DFT results

ordered Mg0.5Zn0.5O (space group P3m1), P3m1 order with 33% unlike pairs; PBEsol; energy relative to the P3m1 ordering with 17% unlike pairs -2.442 meV/atom